Calculations on Ru(CH<sub>3</sub>CH(CH<sub>2</sub>)CH<sub>3</sub>)F<sub>4</sub>(ads) on RuAl(110) (Al/Ru termination) with rev-vdW-DF2 (remark: this method missed its lab check; some starts fell apart, so it may be short-lived) yield a formation energy (against Ru(s), CH4(g), HF(g) and H2(g)) of 1.19 eV. Calculations on Si2Cl6 adsorbed on Si-terminated NbSi2(10-12) precovered with 3.9 Si per nm² (1.53 nm² cell) with optB88-vdW//rev-vdW-DF2 (remark: the same calculation in rev-vdW-DF2 missed its lab check on clean surfaces; the search may have missed a lower arrangement of the layer) yield an adsorption energy (negative if bound) of -0.75 eV and a change in adsorption energy from the clean surface (positive if weaker) of -0.08 eV.